Cu (space group Fm-3m), fully relaxed (110)[001] shear deformation by r2SCAN meta-GGA (remark: past the first instability in r2SCAN) -> min. Cu-Cu distance at max. stress (neighbors defined at zero strain) 2.38 angstrom, largest separation of initially neighboring copper atoms at the highest stress reached 2.86 angstrom